Simulation summary

r2SCAN with HSE06 band edges predicts that sulfur replacing nitrogen (SN) in hexagonal MgCN2 (magnesium cyanamide) [P63/mmc] (in the growth that favours it most) has a formation energy (EF = Eg/2) of 4.53 eV. r2SCAN gives a random solid solution of (Mg0.619Ni0.381)2Si [Fm-3m] (remark: The cell didn't keep the structure that is given, since its atoms moved up to 2.8 Å from their sites and it was strained by 13%, so its values are those of a distorted form) an average volume per atom of 16.0 Å3/atom.